According to r2SCAN, HfNiIrZn (I-4m2) has a width of hyperbolic range of 0.00 eV and a mean interband ε2 from 800 to 2500 nm of 29.

According to r2SCAN, NbPtAl (P6<sub>3</sub>/mmc) has a width of hyperbolic range of 0.00 eV and a mean interband ε2 from 800 to 2500 nm of 43.

At the r2SCAN level, ScFeRu (Imma) shows a width of hyperbolic range of 0.00 eV and a mean interband ε2 from 800 to 2500 nm of 48.

At the r2SCAN level, Sr<sub>2</sub>Au<sub>3</sub>GaSn<sub>4</sub> (P-4m2) shows a width of hyperbolic range of 0.00 eV and a mean interband ε2 from 800 to 2500 nm of 27.

According to r2SCAN, Sr<sub>2</sub>MgPd<sub>4</sub>Zn<sub>3</sub> (P-4m2) has a width of hyperbolic range of 0.00 eV and a mean interband ε2 from 800 to 2500 nm of 43.

At the r²SCAN+rVV10 level, BaAsF (C2/m) shows a width of hyperbolic range of 0.31 eV and a mean interband ε2 from 800 to 2500 nm of 5.0.

According to r2SCAN, CaMg3Ga (P21/m) has a width of hyperbolic range of 0.00 eV and a mean interband ε2 from 800 to 2500 nm of 38.

At the r2SCAN level, MgZn12 (I4/mmm) shows a width of hyperbolic range of 0.00 eV and a mean interband ε2 from 800 to 2500 nm of 87.

At the r2SCAN level, Mg<sub>2</sub>Pt<sub>2</sub>Sn (Immm) shows a width of hyperbolic range of 0.00 eV and a mean interband ε2 from 800 to 2500 nm of 14.

At the r²SCAN+rVV10 level, AgGe<sub>3</sub>Te<sub>4</sub> (Imm2) shows a width of hyperbolic range of 0.00 eV and a mean interband ε2 from 800 to 2500 nm of 40.

According to r2SCAN, YMg11Zn (C2/m) has a width of hyperbolic range of 0.00 eV and a mean interband ε2 from 800 to 2500 nm of 63.

According to r2SCAN, Mg<sub>2</sub>InGa<sub>9</sub> (P4/mmm) has a width of hyperbolic range of 0.00 eV and a mean interband ε2 from 800 to 2500 nm of 115.

According to r2SCAN, Zr<sub>4</sub>RhAl (I422) has a width of hyperbolic range of 0.00 eV and a mean interband ε2 from 800 to 2500 nm of 62.

According to r2SCAN, Ca<sub>2</sub>Ir<sub>4</sub>GaGe<sub>3</sub> (P-4m2) has a width of hyperbolic range of 0.00 eV and a mean interband ε2 from 800 to 2500 nm of 37.

At the r2SCAN level, La<sub>8</sub>RuCu<sub>2</sub> (C2/m) shows a width of hyperbolic range of 0.00 eV and a mean interband ε2 from 800 to 2500 nm of 54.

At the r2SCAN level, LaIrZnAl (R3m) shows a width of hyperbolic range of 0.00 eV and a mean interband ε2 from 800 to 2500 nm of 39.